First-principles data

formula; case; functional; remark; result
amorphous In-Ga-Zn oxide (In:Ga:Zn = 3:2:1); "O atom (bonded to 2 In and 1 Ga; to 2 In and 2 Ga without the defect; 2.76 Å from the defect) at an O vacancy (charge 0; the missing O was bonded to 1 In, 1 Ga and 1 Zn; nearest metals Zn at 1.6 Å, Ga at 1.6 Å, In at 2.2 Å, Ga at 3.2 Å and Ga at 3.7 Å)"; r²SCAN; "such values missed their lab check; a learned potential made the glass"; "oxygen-17 quadrupolar coupling C_Q -3.39 MHz; electric-field-gradient (EFG) asymmetry η 0.70"
amorphous In-Ga-Zn-O (In:Ga:Zn = 1:2:1); O atom (bonded to 2 Ga and 1 Zn at 1.82 to 2.00 Å), defect-free, melt-quenched sample 6; r2SCAN with semicore states; "such values missed their lab check; a learned potential made the glass"; oxygen-17 quadrupolar coupling C_Q 4.95 MHz
indium gallium oxide (amorphous, 2 In per 1 Ga); "O atom (bonded to 4 In; 3.40 Å from the defect) at an O vacancy holding one H (charge +1; as H on metal; the missing O was bonded to 4 In; nearest metals In at 2.0 Å, In at 2.3 Å, In at 2.4 Å, In at 2.5 Å and In at 3.3 Å)"; r²SCAN; "such values missed their lab check; a learned potential made the glass; includes a lasting rearrangement of the glass"; "oxygen-17 quadrupolar coupling C_Q 1.82 MHz; electric-field-gradient (EFG) asymmetry η 0.49"
gallium zinc oxide (amorphous, 5 Ga per 1 Zn); "O atom (bonded to 2 Ga and 1 Zn; 2.89 Å from the defect) at interstitial H (charge -1; as H on metal; nearest metals Ga at 1.7 Å, Zn at 1.7 Å, Ga at 3.0 Å, Ga at 3.1 Å and Ga at 3.2 Å)"; LAK on r2SCAN geometries; "such values missed their lab check; a learned potential made the glass; usually not the lowest form at this charge; includes a lasting rearrangement of the glass"; oxygen-17 quadrupolar coupling C_Q 4.78 MHz